Calculated properties

YZr5Al4 (P4/mmm) | hybrid DFT (HSE06) | ΔH<sub>f</sub>: -0.34 eV per atom